Simulation summary

Calculations on ordered Ta0.25Nb0.75P [C2] (+2.25% axial strain along [100] at fixed cross-section) with PET-OMAD-S (machine-learned potential) yield a strain energy Es of 9.212 meV per atom and a uniaxial tensile stress (negative in compression) of 8.261 GPa.

With DFT-PBE, we obtain for Al2AgNiBe2 [Pm] (at 12 gigapascals) a mass density of 5.436 g cm⁻³, a mean distance to the closest neighbouring atom of 2.220 angstrom and an average Ag-site bond length (9 nearest neighbors) of 2.590 angstrom.

With DFT-PBE, we obtain for Cd2SnSe3 [I4/mmm] (under biaxial strain of -2.4% in the (100) plane) a mean atomic volume of 24 Å3/atom.

Calculations on InAl2N2As [I-4m2] with PET-OMAD-S (machine-learned potential) yield a G_Hill of 45.17 GPa, a Young's modulus (Voigt–Reuss–Hill average) of 120.1 GPa, a C11 of 162.1 GPa, a C12 of 82.04 GPa, a C13 of 102.4 GPa and a C33 of 162.7 GPa.

With DFT-PBE, we obtain for TiGeO4 [P-4m2] a mean atomic volume of 10 Å3/atom.

Calculations on InCuGa2 [P4/mmm] with vdW-DF-C09 yield a heat of formation of 0.1 eV atom⁻¹.

With DFT-PBE, we obtain for PbSi5Ge6 [Cm] a heat of formation of 0.1 eV atom⁻¹.

Calculations on Zn2InAl3O8 [R-3m] with MACE-MPA-0 (machine-learned potential) yield a C44 of 71.91 GPa, a Poisson's ratio (Hill) of 0.291, a polycrystalline P-wave velocity of 7.469 km s⁻¹, a speed of sound (shear waves, polycrystal) of 4.052 km s⁻¹ and a θD from the mean sound velocity of 611.7 K.

Calculations on tetragonal BTO (at 2 gigapascals) with PBEsol+U (remark: doubtful) yield a lowest ω_opt(Γ) (< 0 if imaginary) of 155.4 cm^-1.

Calculations on Ti5CN4 [R-3m] (under biaxial strain of -3% in the (11-20) plane) with DFT-PBEsol yield a near-Fermi-level density of states (DOS, window half-width ≈ 0.2 eV) of 0.355 states/eV per atom, a strain energy Es of 34.44 meV per atom and a mean in-plane normal stress in the tension-positive convention of -20.29 GPa.

Calculations on ordered TiPtGe0.5Si0.5 [R3m] (under biaxial strain of +0.8% in the (0001) plane) with DFT-PBE yield a computed smallest valence-to-conduction band gap at the same k-point of 1.173 eV.

With rigid-ion Morse (force field), we obtain for LiScO2 (lithium scandate) [P4_12_12] a C44 of 19.89 GPa and a Poisson's ratio (Hill) of 0.398.